DFT results

1. SnCdRh2 (Fm-3m): r2SCAN cell volume per atom 16.3 Å^3/atom